{"formula": "fergusonite NbYO4", "sg": "C2/c, monoclinic", "case": "(010) face, 10.9 Å film", "xc": "PBEsol", "specific surface energy [J/m^2]": 1.3}
{"formula": "Ge2Si3", "sg": "Cm, monoclinic", "case": "neutral Ge vacancy (next to 4 Si), 30-atom cell", "xc": "vdW-DF-cx", "remark": "doubtful", "total magnetic moment per cell [μ_B]": 0.415, "largest atomic spin magnetic moment [μ_B]": 0.146}
{"formula": "SnGeSe2", "sg": "Pmc21", "xc": "rVV10", "cell volume per atom [Å³/atom]": 27}
{"formula": "SnZrHfSe6", "case": "neutral Hf vacancy in a sheet, 36-atom cell", "xc": "r²SCAN", "remark": "doubtful: the moment doesn't fit the electron count, so bands are partly filled on this k-mesh", "total magnetic moment per cell [μ_B]": 2.528, "largest atomic spin magnetic moment [μ_B]": 0.248}